Crystal, Space group, System, Functional, Remark, Emission FWHM at 0 K for hole capture in charge state 0 [eV]
monoclinic hafnia, "P2_1/c, No. 14", "lanthanum–vacancy complex (La(Hf)–V(O)), on the O site with 3 Hf neighbours at a mean 2.08 Å, net spin 0 μB at charge +1 and 1 μB at charge 0", DD-r2SCAN, the host also self-traps holes; such values missed their lab check, 0.52